rev-vdW-DF2 gives the reaction hfac* → CF2C(O)CHC(CF3)O* + F* on Ru(0001) (hfac: hexafluoroacetylacetonate) a d(C–F) at the transition state for the bond being cleaved of 2.03 Å, an abs(ν_imag) at the TS, rigid slab of 221 1/cm, a net QTAIM charge on the adsorbate in the transition state of -1.63 e and a ZPE(TS) − ZPE(reactant state) of -0.06 eV.